* gaseous GaMe(OMe)2, name: dimethoxo(methyl)gallium: PBE0-D3(BJ)//ωB97X-D3(BJ) (remark: not checked against measurements) vertical ionization energy 9.33 eV, adiabatic ionisation energy to the rearranged cation 8.41 eV, EA_adiab 0.34 eV, VDE (anion) 1.44 eV
* gaseous GeH2(vinyl), name: dihydrido(vinyl)germanium: ωB97M-V//ωB97X-D3(BJ) (remark: not checked against measurements) vertical ionization energy 7.82 eV, first adiabatic ionization energy 7.08 eV, vertical electron affinity 0.94 eV, EA_adiab 1.58 eV, VDE (anion) 2.09 eV
* an isolated pair of neutral Sc and Rh atoms, lowest electronic state found, relative to the separate atoms: scalar-relativistic LDA (remark: not checked against measurements) pair potential V(r) at r = 0.25 Å 9757.6 eV, pair potential V(r) at r = 0.3 Å 6498.7 eV, pair potential V(r) at r = 0.35 Å 4360.6 eV, pair potential V(r) at r = 0.4 Å 3037.7 eV, pair potential V(r) at r = 0.45 Å 2184.9 eV, pair potential V(r) at r = 0.5 Å 1609.0 eV
* Cl substituting for Se in free-standing monolayer InSe: r2SCAN+rVV10 (remark: depends on the cell's size; such values missed their lab check) ε(0/-1) − Ev 1.69 eV, Ec − ε(0/-1) 0.38 eV, absolute (0/-1) transition level (vacuum level = 0) -4.58 eV
* In in place of one Si atom 3.1 Å below the Si-terminated C54-TiSi2(111) surface, axes a < b < c: RPBE on rescaled rev-vdW-DF2 geometries (remark: the same calculation in rev-vdW-DF2 missed its lab check on pure metals; the clean surface is partly reconstructed) In-on-Si defect formation energy E_f (chemical potentials: gas-phase InH3 − 3/2 H2 for In, elemental solid for Si) -0.08 eV, energy change on moving the impurity to this site from an equivalent site 4.4 Å below the surface -0.13 eV
* clean (111) surface of iridium, surface Ir atom (bonded to 9 Ir, and to C of the adsorbate; 0.1 Å above the adsorbate-free surface's top heavy atom; one of 2 alike) beside reacted InMe3 (split into CH3In (on Ir) and 2 × CH3 (on Ir)), θ = 0.98 nm⁻²: PBEsol ΔSCF on r2SCAN+rVV10 geometries (remark: its lab check passed, but had no case like this; other products may be lower) Fermi-referenced Ir 4f7/2 XPS binding energy calibrated to a single measured peak 60.50 eV, Ir 4f7/2 relative binding energy (substrate line set to zero) -0.31 eV
* interstitial B at the Σ3 (112)[1-10] symmetric tilt grain boundary in CsCl-type NiAl, 4.98 solute atoms per nm²: LAK + Landauer transport (remark: the same calculation in r2SCAN missed its lab check on pure metals' clean boundaries; may not be converged) change in specific resistance relative to the clean grain boundary 0.338 fΩ m², ASR (area-specific resistance) 0.644 fΩ m², 1 − T̄ (T̄ = mean electron transmission probability) 40.2 %, Landauer conductance per unit area 0.6247 ×10¹⁵ S/m²
* O_i in a-Ga-Zn-O (Ga:Zn = 2:1), site relaxing to an O–O peroxide dimer in the 0 charge state, with neighbors Ga at 1.89 Å and Zn at 2.22 Å on one end, Ga at 1.86 Å and Zn at 2.05 Å on the other: DD-PBE0 (remark: a learned potential made the glass; not checked against measurements, and a related check on crystals missed; one site in one model) Ec − ε(0/-2) 2.21 eV, ε(0/-2) − Ev 2.45 eV
* gaseous AlO2⁺, singlet, rearranged, cation of: aluminium dioxide: ωB97X-D3(BJ) (remark: a ground state's spin is unsure) closest Al-O distance 1.802 Å, ∠O–Al–O 44 degrees
* surface reaction CH3CHCH2_ads → CH3CHCH_ads + H_ads on tetragonal MoSi2(110) terminated by both Mo and Si atoms: harmonic transition-state theory on RPBE//rev-vdW-DF2 200 °C forward rate constant, log10(k/s⁻¹) 7.7, 300 °C forward rate constant, log10(k/s⁻¹) 8.7, 400 °C forward rate constant, log10(k/s⁻¹) 9.4, 300 °C reverse rate constant per site at unit coverages, log10(k/s⁻¹) 7.6, log10 of the reaction probability per incident gas molecule at 300 °C -8.3
* corundum-type gallia, In_Ga defect, defect charge q = 0, n_def = 1 × 10^20 cm^-3, orientation-averaged: PBEsol (partly with r2SCAN force constants) + T-matrix and Boltzmann transport (remark: the same calculation in r2SCAN missed its lab check) κph at 300 K for a 20 nm phonon-boundary scattering length 5.53 W m-1 K-1, κph at 300 K for a 100 nm phonon-boundary scattering length 8.41 W m-1 K-1, κph at 300 K for a 1000 nm phonon-boundary scattering length 12.2 W m-1 K-1
* YB2C2 [P4/mbm, no. 127], r2SCAN-relaxed structure: r2SCAN + Boltzmann transport with a constant relaxation time (remark: this method missed its lab check on Hall coefficients for a constant mean free path) ordinary low-field Hall coefficient RH for B ∥ a at 295 K (negative for electrons) -2.38 ×10⁻¹⁰ m³/C, ordinary Hall resistivity per unit field ρH/B at 295 K for weak B along c (negative for electron-like conduction) -2.87 ×10⁻¹⁰ m³/C, low-field ordinary Hall constant at 295 K, averaged over field directions (positive if hole-like) -2.54 ×10⁻¹⁰ m³/C
* gas-phase reaction Te(vinyl)2 → Te(vinyl) + vinyl: a collision-limit estimate on ωB97M-V//PBE0-D3(BJ) (remark: not checked against measurements) upper limit of log10 k∞ (k∞ in s⁻¹) at 200 °C -9.1, upper limit of log10 k∞ (k∞ in s⁻¹) at 300 °C -4.2, upper limit of log10 k∞ (k∞ in s⁻¹) at 400 °C -0.8
* vacuum-separated HfO2 (101) slab containing 2 cation planes and constructed from the tetragonal structure (space group P42/nmc), orientation given for a 3.6 × 3.6 × 5.2 Å bulk cell, top and bottom each with 4 × (O exchanged for 2 F) per 45 Å²: r2SCAN+rVV10 (remark: not checked against measurements) parent-crystal ΔE vs. bulk monoclinic (P21/c) 127.8 meV per cation
* the gas-phase reaction Sc(OMe)3 → Sc(OMe)2 + OMe: a collision-limit estimate on r2SCAN-D4//PBE0-D3(BJ) (remark: not checked against measurements) upper limit of log10 k∞ (k∞ in s⁻¹) at 200 °C -32.0, upper limit of log10 k∞ (k∞ in s⁻¹) at 300 °C -23.2, upper limit of log10 k∞ (k∞ in s⁻¹) at 400 °C -17.1
* reaction SiCH3* + H* → CH4* + Si* on Ru/Si-terminated CsCl-type RuSi(110): harmonic transition-state theory on rev-vdW-DF2 (remark: this method missed its lab check on barriers) log₁₀(k1/s⁻¹), forward step, per site with θ = 1 for each adsorbed reactant, T = 200 °C -13.2, log₁₀(k1/s⁻¹), forward step, per site with θ = 1 for each adsorbed reactant, T = 300 °C -8.6, log₁₀(k1/s⁻¹), forward step, per site with θ = 1 for each adsorbed reactant, T = 400 °C -5.4, 300 °C reverse rate constant per site at unit coverages, log10(k/s⁻¹) -5.8